Computed values

Compound  Functional  Remark  Calculated electronic band gap ignoring tail states [eV]
amorphous germanium-arsenic-selenium (8 at.% Ge, 49 at.% As and 43 at.% Se)  HSE  a learned potential made the glass  2.068